Calculated properties

Q: What does LAK on r2SCAN geometries give for an O atom (bonded to 3 Ga; 3.39 Å from the defect) at interstitial H (charge -1; as H on metal; nearest metals Zn at 1.7 Å, In at 1.9 Å, Ga at 2.9 Å, In at 3.1 Å and Ga at 3.5 Å) in melt-quenched amorphous InGaZnO4 (quench rate 270 K/ps) (remark: such values missed their lab check; a learned potential made the glass; usually not the lowest form at this charge; includes a lasting rearrangement of the glass)?
A: The C_Q (e²qQ/h) of ¹⁷O is 5.06 MHz.